Computed values

Ca8Y7Bi8ZrSe32 (space group C2/m) | r2SCAN | K0: 43 GPa
TaMn2B4(112) slab (space group Immm) | r2SCAN | work function: 4.65 eV
CaY2O2(103) slab (space group I4/mmm) | r²SCAN+rVV10 | surface energy γ: 0.78 J/m^2
BiIr2O6(0001) slab (space group P-31m) | r²SCAN+rVV10 (remark: may be polar) | surface energy γ: 0.95 J/m^2
Bi3SiS6 (space group P-1) | r²SCAN+rVV10 | formation energy per atom: -0.46 eV per atom
V8N (space group P4_2/mnm) | r2SCAN | volume per atom: 12.4 Å3/atom
K3GaO3 (space group C2/m) | an optimally tuned hybrid (PBE-based, with a spin-orbit correction) | theoretical band gap indirectness (E_dir − Eg) from the optimally tuned hybrid: 0.00 eV
KAsS2 (space group P1), NM calculation | r2SCAN | mass per unit volume: 2.56 g/cc | atomization energy per atom: 3.16 eV per atom